Calculated properties

RuAl [Pm-3m], in tension along [100], other stresses relaxed
functional: r²SCAN
tensile stress (true) at 15% extension: 25.6 GPa
tensile stress (true) at 16.4% extension: 26.5 GPa
tensile stress (true) at 17.5% extension: 25.9 GPa
tensile stress (true) at 18.1% extension: 25.2 GPa
tensile stress (true) at 18.8% extension: 24.3 GPa
tensile stress (true) at 20% extension: 22.8 GPa

gallium monoarsenide [No. 216], stretched along [210], otherwise unconstrained
functional: GGA-PBEsol
tensile stress (true) at 1% extension: 0.98 GPa
tensile stress (true) at 2.5% extension: 2.40 GPa
tensile stress (true) at 5% extension: 4.64 GPa
tensile stress (true) at 7.5% extension: 6.73 GPa
tensile stress (true) at 10% extension: 8.56 GPa
tensile stress (true) at 12.5% extension: 10.1 GPa

TaAl3 [I4/mmm], D022 structure, in tension along [001], other stresses relaxed
functional: GGA-PBEsol
remark: past the first instability in r2SCAN
tensile stress (true) at 17.5% extension: 29.4 GPa
tensile stress (true) at 20% extension: 30.7 GPa
tensile stress (true) at 22.5% extension: 31.4 GPa
tensile stress (true) at 25% extension: 31.6 GPa
tensile stress (true) at 27.5% extension: 31.4 GPa
tensile stress (true) at 30% extension: 30.9 GPa

cobalt disilicide [No. 225], fluorite-type structure, in uniaxial strain normal to (111), lateral lattice held
functional: r²SCAN
tensile stress (true) at 1.2% extension: 3.82 GPa
tensile stress (true) at 3% extension: 8.97 GPa
tensile stress (true) at 6% extension: 15.9 GPa
tensile stress (true) at 9% extension: 20.0 GPa
tensile stress (true) at 10.5% extension: 20.6 GPa
tensile stress (true) at 11.2% extension: 20.8 GPa

Cu [Fm-3m], in tension along [111], other stresses relaxed
functional: RPBE
remark: past the first instability in r2SCAN
tensile stress (true) at 27.5% extension: 18.0 GPa

elemental silicon [No. 227], ordered alloy formed by replacing 1 out of every 16 Si atoms with Ga, neutral Si₁₅Ga supercell, space group F4̄3m, uniaxial tension along [111], all other stress components relaxed
functional: r²SCAN
tensile stress (true) at 1% extension: 1.36 GPa
tensile stress (true) at 2.5% extension: 3.55 GPa
tensile stress (true) at 5% extension: 7.37 GPa
tensile stress (true) at 7.5% extension: 11.2 GPa
tensile stress (true) at 10% extension: 14.6 GPa
tensile stress (true) at 12.5% extension: 17.5 GPa

aluminium nitride [No. 186], ordered alloy formed by replacing 1 out of every 8 N atoms with Sb, hexagonal wurtzite, P3m1-symmetric Al₈N₇Sb cell with no net charge, stretched along [0001], free of lateral and shear stress
functional: r²SCAN
tensile stress (true) at 10% extension: 22.2 GPa

silicon(IV) oxide [No. 152], α-quartz phase, tensile loading in the [101̄1̄] direction, remaining stresses relaxed to zero
functional: RPBE
remark: the structure may change to another form before the highest stress; the indices depend on the axes' setting, which may be turned 180° about c from the usual one
tensile stress (true) at 27.5% extension: 41.9 GPa
tensile stress (true) at 28.9% extension: 42.0 GPa
tensile stress (true) at 30% extension: 41.7 GPa
tensile stress (true) at 31.2% extension: 41.2 GPa
tensile stress (true) at 32.5% extension: 39.5 GPa

NiAl [Pm-3m], under a constant hydrostatic pressure of 8 GPa, in tension along [100], other stresses relaxed, stress and strain counted from the hydrostatic state
functional: GGA-PBEsol
remark: past the first instability in r2SCAN
tensile stress (true) at 70% extension: 49.3 GPa

cadmium(II) telluride [No. 216], stretched along [100], otherwise unconstrained
functional: GGA-PBEsol
tensile stress (true) at 30% extension: 10.4 GPa

elemental tantalum [No. 229], constant hydrostatic P = 4 GPa, tension ∥ [100], other σ_ij relaxed, σ and ε referenced to the state under P alone
functional: GGA-PBEsol
tensile stress (true) at 15% extension: 15.9 GPa
tensile stress (true) at 16.6% extension: 16.2 GPa
tensile stress (true) at 17.5% extension: 16.1 GPa
tensile stress (true) at 18.8% extension: 15.6 GPa
tensile stress (true) at 20% extension: 14.6 GPa

hafnium(IV) oxide [No. 14], tensile loading ∥ [010], lateral and shear stresses relaxed, baddeleyite structure, a < b < c, monoclinic angle β = 100°
functional: RPBE
tensile stress (true) at 1% extension: 2.56 GPa
tensile stress (true) at 2.5% extension: 6.36 GPa
tensile stress (true) at 5% extension: 12.5 GPa
tensile stress (true) at 6.2% extension: 15.1 GPa
tensile stress (true) at 7.2% extension: 16.4 GPa
tensile stress (true) at 7.5% extension: 16.6 GPa

aluminum(III) oxide [No. 167], corundum structure, uniaxial tension along [101̄1], all other stress components relaxed
functional: RPBE
tensile stress (true) at 1% extension: 3.41 GPa
tensile stress (true) at 2.5% extension: 8.10 GPa
tensile stress (true) at 5% extension: 14.7 GPa
tensile stress (true) at 7.5% extension: 19.6 GPa
tensile stress (true) at 10% extension: 22.8 GPa
tensile stress (true) at 12.5% extension: 23.9 GPa

elemental rhodium [No. 225], stretched along [210], otherwise unconstrained
functional: r²SCAN
tensile stress (true) at 1% extension: 3.76 GPa
tensile stress (true) at 2.5% extension: 8.85 GPa
tensile stress (true) at 5% extension: 15.8 GPa
tensile stress (true) at 7.5% extension: 20.3 GPa
tensile stress (true) at 8.8% extension: 21.3 GPa
tensile stress (true) at 10% extension: 21.7 GPa

Ir [Fm-3m], under a constant hydrostatic pressure of 8 GPa, in tension along [100], other stresses relaxed, stress and strain counted from the hydrostatic state
functional: RPBE
remark: past the first instability in r2SCAN
tensile stress (true) at 12.5% extension: 43.0 GPa
tensile stress (true) at 15% extension: 46.3 GPa
tensile stress (true) at 17.5% extension: 48.7 GPa
tensile stress (true) at 20% extension: 50.1 GPa
tensile stress (true) at 22.5% extension: 50.7 GPa
tensile stress (true) at 25% extension: 51.1 GPa

lanthanum sesquioxide [No. 164], A-type structure, in tension along [10-10], other stresses relaxed
functional: r²SCAN
tensile stress (true) at 26.2% extension: 11.5 GPa
tensile stress (true) at 27.5% extension: 10.2 GPa